1. ordered VTa₀.₅Nb₀.₅O₄ (Pm), NSP calculation: r2SCAN+rVV10 (remark: doubtful: it includes the strain energy of another functional's geometry) relative energy vs. FM start 681.6 meV per V atom